Computed values

We ran PET-OMat-S (machine-learned potential) on orthorhombic MnFeCo6 (Cmmm) and found that its G_Hill is 127.5 GPa, its aggregate Young's modulus Y (VRH) is 228.2 GPa, its Voigt-Reuss-Hill Poisson ratio ν_VRH is -0.105, its polycrystalline longitudinal sound velocity is 4.993 km s⁻¹, its transverse elastic wave velocity in the polycrystal is 3.694 km s⁻¹ and its Debye temperature Θ_D from the average sound velocity is 543.8 K.
When AgIn2AsS2 (I-4m2) is calculated with PET-MAD-S 1.6+D3(BJ) (machine-learned potential), the G_Hill is 14.11 GPa, the aggregate Young's modulus Y (VRH) is 39.09 GPa, the C11 is 89.09 GPa, the C12 is 33.91 GPa, the C13 is 49.66 GPa and the C33 is 66.71 GPa.
We ran r²SCAN on tetragonal Rb5CuO2Te (P4/mmm) and found that its G_Hill is 9.44 GPa, its aggregate Young's modulus Y (VRH) is 24.81 GPa, its C11 is 40.78 GPa, its C12 is 9.04 GPa and its C13 is 14.58 GPa.
When tetragonal VMo5Ge2 (P-4m2) is calculated with MACE-MPA-0 (machine-learned potential), the G_Hill is 102.0 GPa, the aggregate Young's modulus Y (VRH) is 268.6 GPa, the C11 is 421.1 GPa, the C12 is 169.1 GPa, the C13 is 156.1 GPa and the C33 is 396.6 GPa.
When cubic Ir3Cd7 (Im-3m) is calculated with SevenNet-l3i5 (machine-learned potential), the G_Hill is 20.58 GPa, the aggregate Young's modulus Y (VRH) is 56.88 GPa, the C11 is 123.2 GPa, the C12 is 59.21 GPa, the C44 is 15.19 GPa and the Voigt-Reuss-Hill Poisson ratio ν_VRH is 0.382.
We ran r²SCAN on tetragonal CuIn2SbSe2 (I-4m2) and found that its G_Hill is 21.41 GPa, its aggregate Young's modulus Y (VRH) is 56.61 GPa, its C11 is 91.26 GPa, its C12 is 27.54 GPa, its C13 is 44.00 GPa and its C33 is 65.49 GPa.
When Sr2SeI2 (R-3m) (on the lattice of Sr2TeI2) is calculated with rVV10, the G_Hill is 7.37 GPa, the aggregate Young's modulus Y (VRH) is 17.86 GPa, the C11 is 31.24 GPa, the C12 is 5.97 GPa and the C13 is 4.18 GPa.
We ran rVV10 on monoclinic W4S2Te3Se3 (Pm) and found that its G_Hill is 33.03 GPa, its aggregate Young's modulus Y (VRH) is 80.92 GPa, its Voigt-Reuss-Hill Poisson ratio ν_VRH is 0.225 and its reciprocal of the direction-averaged inverse hole effective mass is 1.006 m0.